Within PBEsol, tetragonal Cu2 W1 Zn1 (P4/mmm) is found to have an energy of formation of 0.11 eV per atom. triclinic Au8 Bi1 In2 (P-1) was studied in HSE06 (remark: doubtful: it includes the strain energy of another functional's geometry), where its energy of formation equals -0.07 eV per atom. Within HSE06, tetragonal Ba2 Cu3 Se2 Te2 (I4/mmm) (remark: doubtful: it includes the strain energy of another functional's geometry) is found to have an energy of formation of -0.86 eV per atom. Ti2V4MoWSi4 (Cm) was studied in MACE-MPA-0 (machine-learned potential), where its energy of formation equals -0.25 eV per atom.